Compound, Theory, Remark, Ta-N bond length in the transition state (breaking bond) [Å], "Absolute value of the transition-state imaginary frequency, frozen slab [1/cm]", net QTAIM charge on the adsorbate in the transition state [e], ΔZPE‡ (forward) [eV]
the reaction Ta(NH)F5* → TaF5* + NH* on N-terminated ε-TaN(10-11), rev-vdW-DF2, "the barrier may be far too high, as the path may not begin at the reactant's lowest pose", 2.58, 159, -1.42, -0.05